| compound | symmetry | case | functional | remark | result |
|---|---|---|---|---|---|
| hexagonal GaN | P63mc, hexagonal | N primary knock-on atom (PKA), wurtzite, PKA bonded to 4 Ga, 192-atom supercell at 0 K, recoil direction [0.19 0.81 -1 0.17], 14° from the direction to a bonded neighbor, impact parameter 0.5 Å with the Ga atom 1.9 Å ahead, single trajectory at a PKA energy of 20.6 eV | HSE06 on r2SCAN geometries | not checked against measurements | highest potential energy of any trajectory frame, referenced to the ideal crystal 17.51 eV |
| hexagonal SiC | P63mc, hexagonal | C primary knock-on atom (PKA), polytype 4H, PKA site: one of the inequivalent sites, coordination: 4 Si, cell: 192 atoms, 0 K, recoil angle: ~3° to [10-10] and 59° to a bonded neighbor's direction, impact parameter: 0.7 Å to Si at 3.5 Å along the recoil axis, recoil energy: 32.6 eV, one trajectory | r2SCAN molecular dynamics | - | potential energy relative to the perfect crystal at 270.34 fs 18.02 eV |
| ordered In0.5Ga0.5As | - | Ga primary knock-on atom (PKA), CuAu-ordered zinc blende, PKA bonded to 4 As, 144-atom supercell, 0 K, recoil along [0.33 -1 -0.5], 25° from the nearest bond direction, impact parameter 1.0 Å to the As atom 2.3 Å ahead, single trajectory at E_PKA = 11.9 eV | r2SCAN meta-GGA | not checked against measurements | highest potential energy of any trajectory frame, referenced to the ideal crystal 9.71 eV |
| Sb2Te3 | - | Sb primary knock-on atom (PKA), tetradymite structure, PKA bonded to 6 Te, 140-atom supercell at 0 K, r2SCAN+rVV10 lattice, recoil about 3° off a bond axis, pointing toward that neighbour, 3° from the nearest bond direction, 54° from the c axis, impact parameter 0.1 Å with the Te atom 3.0 Å ahead, single trajectory at 14.3 eV recoil energy | HSE06 on r2SCAN geometries | not checked against measurements | highest potential energy of any trajectory frame, referenced to the ideal crystal 9.59 eV |
| GaP | F-43m | recoiling Ga atom, bonded to 4 P, 144-atom cell at 0 K, kicked along [1 1 0.17], 28° from pointing at a bonded neighbour, on a line that passes 0.5 Å from the Ga atom 3.8 Å ahead, one trajectory after a recoil of 35.7 eV | PBEsol on r2SCAN geometries | not checked against measurements | highest potential energy of any trajectory frame, referenced to the ideal crystal 23.78 eV |